Simulation summary

With rMS-RPBEl, we obtain for Au substituting for Ag (site 2 of 3) in Co5Ag3 [P3m1] (16.7% Au) an electronic DOS in a window of about ±0.4 eV centered on the Fermi energy of 0.781 states/eV per atom, a degree of spin polarisation around E_F of -63.75 %, a net spin magnetisation per cell of 18.44 μB and a maximum local spin moment of 2.001 μB.

Calculations on Sc substituting for Ta (site 1 of 2) in Ta2TiSiC4 [P3m1] (1 in 8) with r²SCAN+SOC yield a substitution energy of -0.9 eV.

Calculations on neutral interstitial sulfur in CuHgSI [Pna21] (32-atom cell, from the pure elements) with DFT-LDA (remark: doubtful: it includes the strain energy of another functional's geometry) yield an energy of formation of 0.5 eV.

Calculations on TlSe-type In0.5Ga0.5Se [I4/mcm] with TM yield an electronic DOS in a window of about ±0.2 eV centered on the Fermi energy of 0.096 states/eV per atom.

With DFT (r2SCAN), we obtain for laurionite-type BaHOCl(010) (4.8 Å film) a surface energy of 0.2 J m-2.

With DFT (PBEsol), we obtain for LiAuC2 [P-6m2] a volumetric mass density of 5.984 g/cm^3 and an average nearest-neighbour interatomic distance of 1.679 Å.

Calculations on a nanosheet of Hf2SnS6 [P-31m] (2 layers) with HSE06+D3 yield a cleaving energy of 0.2 J m-2.

Calculations on YRh2Zn3 [P6/mmm] with DFT (r2SCAN) yield an electronic DOS in a window of about ±0.4 eV centered on the Fermi energy of 0.572 states/eV per atom.

With HSE06+D3, we obtain for ZrSSe [P2/m] an atomic volume of 25 A^3/atom.

Calculations on TiNb2Ge6 [C222] with HISS yield an electronic DOS in a window of about ±0.4 eV centered on the Fermi energy of 0.238 states/eV per atom.

With DFT (r2SCAN), we obtain for MnFeAl(100) [P4/nmm] (7.0 Å film) an electronic DOS in a window of about ±0.2 eV centered on the Fermi energy of 0.494 states/eV per atom, a degree of spin polarisation around E_F of -25.57 % and a maximum local spin moment of 4.057 μB.

Calculations on the (101) surface of CoCuSn4 [P4/mmm] (14.4 Å film) with PET-OMat-S (machine-learned potential) yield a surface energy of 0.5 J m-2.

Calculations on germanium-site bismuth (next to 1 Ge, 2 Ir and 1 Rh) in Ca2IrRhGe4 [Amm2] (1 in 16) with SevenNet-l3i5 (machine-learned potential) yield a substitution energy of 0.8 eV.

With AM05, we obtain for ordered CdSe0.875Te0.125 [Pm] a calculated largest gap near E_F of 0.522 eV and a calculated HOMO-LUMO energy gap ΔE_HL of 0.522 eV.

Calculations on Ru3Co2Ni2 [R-3m] with DFT (r2SCAN) yield a calculated energy band gap of 0.0 eV.

With hybrid DFT (HSE06), we obtain for niobium-site hafnium in Nb2Ge [I4/mcm] (1 in 16) an electronic DOS in a window of about ±0.4 eV centered on the Fermi energy of 0.526 states/eV per atom.

With hybrid DFT (HSE06), we obtain for scandium-site tungsten (next to 3 As, 2 S and 1 Sb) in Sc6SbAs3S2 [P-1] (1 in 18) a substitution energy of 4.9 eV.

Calculations on HfSe3 [P21/m] with optB88-vdW yield an electronic DOS in a window of about ±0.4 eV centered on the Fermi energy of 0.133 states/eV per atom.

Calculations on palladium-site copper (next to 8 Ag and 4 Pd) in Pd4Ag5 [C2/m] (1 in 16) with BLYP (remark: doubtful: it includes the strain energy of another functional's geometry) yield a substitution energy of 0.2 eV.

With rVV10, we obtain for I substituting for S (next to 1 Mo and 2 Nb) in NbMo2ReS8 [Pmm2] (1 in 16) an electronic DOS in a window of about ±0.4 eV centered on the Fermi energy of 0.358 states/eV per atom.

Calculations on a thin (001)-oriented layer of PtCu4 (about 7 Å thick, with Co for the outermost Cu) with HSEsol yield a work function Φ of 4.6 eV.

With rev-vdW-DF2, we obtain for scandium-site hafnium in Sc4Rh7Ge6 [Im-3m] (1 in 8) an electronic DOS in a window of about ±0.4 eV centered on the Fermi energy of 0.436 states/eV per atom.

With DFT (r2SCAN), we obtain for phosphorus-site nitrogen (site 2 of 3) in In6P3AsSb2 [Pm] (1 in 6) a lattice parameter a of 7.473 Å, a b-axis length of 4.286 Å, a lattice parameter c of 10.54 Å, an average nearest-neighbor distance at the 4-coordinate dopant site of 2.296 Å and a per-atom volume change ΔV/V_0 of -3.491 %.

With optPBE-vdW, we obtain for RbCdSbBr6 [P312] an atomic volume of 38 A^3/atom.